DFT results

formula & case & method & d$_{max}$ from Pb to its first coordination shell [Å] & relative volume variation [%] \\
\hline
β-PbO & at 2 GPa & HSE06+D3 & 2.449 & -8.082 \\